crystal  space group  method  result
Y₄SrBaO₈  Pmc2₁, #26  HSE06  electronic permittivity 3.74; refractive index 1.93; birefringence 0.034; reflectance below the gap 0.101; electronic polarisability 24.1 Å³ per formula unit
CuMoF6  P-1  HSE06  electronic permittivity 2.70; refractive index 1.64; birefringence 0.100; reflectance below the gap 0.059; electronic polarisability 8.89 Å³ per formula unit
Sn₂CaO₅  Cmcm, #63  HSE06  electronic permittivity 3.48; refractive index 1.87; birefringence 0.035; reflectance below the gap 0.091; electronic polarisability 12.3 Å³ per formula unit
SrSnSiO5  C2/c  r2SCAN  electronic permittivity 3.22; ionic permittivity 8.89; refractive index 1.79; birefringence 0.046; reflectance below the gap 0.081; electronic polarisability 10.5 Å³ per formula unit
NH₄MnAs₃S₆  R3, #146  HSE06  electronic permittivity 5.55; refractive index 2.36; birefringence 0.233; reflectance below the gap 0.163; electronic polarisability 39.6 Å³ per formula unit
Y2MoO6  C2/c  r2SCAN  electronic permittivity 4.37; ionic permittivity 13.1; refractive index 2.09; birefringence 0.077; reflectance below the gap 0.125; electronic polarisability 14.5 Å³ per formula unit
vacancy-ordered double perovskite cesium hexachlorotungstate(IV)  Fm3̄m, #225  HSE06  electronic permittivity 3.03; refractive index 1.74; birefringence 0.000; reflectance below the gap 0.073; electronic polarisability 25.6 Å³ per formula unit
ZnMnS2  P3m1  r2SCAN and HSE06  electronic permittivity 5.09; ionic permittivity 2.89; refractive index 2.26; birefringence 0.005; reflectance below the gap 0.149; electronic polarisability 11.3 Å³ per formula unit